First-principles data

Within SevenNet-l3i5+D3(BJ) (machine-learned potential), HfCd$_{2}$O$_{4}$ in C2/m is found to have a Hill shear modulus of 31.93 GPa, a polycrystalline Young's modulus (Hill) of 85.62 GPa, a Poisson's ratio (Voigt–Reuss–Hill average) of 0.341, a v$_{L}$ (polycrystal) of 4.027 km s⁻¹, a transverse acoustic velocity v$_{T}$ in polycrystalline form of 1.980 km s⁻¹ and a Debye temperature derived from elastic moduli of 277.2 K.
TiSeHI in R3m was studied in PET-OMat-S+D3(BJ) (machine-learned potential), where its Hill shear modulus equals 32.57 GPa, its polycrystalline Young's modulus (Hill) equals 81.67 GPa, its elastic stiffness c11 equals 159.9 GPa, its elastic stiffness c12 equals 46.00 GPa, its elastic stiffness c13 equals 15.68 GPa and its elastic stiffness c33 equals 71.68 GPa.